DFT results

Formula & Case & Functional & Remark & Result \\
\hline
aqueous-phase, H$_{2}$PO$_{4}$⁻-mediated Si–N hydrolysis of the SiN_x cluster model Si(NH$_{2}$)$_{2}$(OH)-NHSiH$_{3}$ & explicit solvation by 3 further H2O, 1 mol dm⁻³ etchant, by an associative mechanism & r2SCAN-D4/SMD//B3LYP-D4 & this method missed its lab check; probably overstates the barrier, as another protonated group would leave first; ωB97M-V's Si-N barriers are far below those from measured etch rates & Gibbs energy barrier at 25 °C (largest rise from the reactants or any minimum reached first) 44.8 kJ/mol; log10 of the Eyring rate per bond in s⁻¹ (25 °C, 1 mol/L of etchant) 4.9 \\
aqueous cleavage of the Si-Br bond of Si(SiH3)3-Br (a cluster model of silicon after a halogen's etch) by water (helped by F⁻) & 3 additional explicit waters, etchant concentration 1 mol/L, direct mechanism with no adduct formation, alternative to the lowest-energy path located & ωB97M-V/C-PCM//B3LYP-D4 & this method missed its lab check; rough, as a constrained structure stands in for a saddle & Gibbs energy barrier at 25 °C (largest rise from the reactants or any minimum reached first) 31.8 kJ/mol \\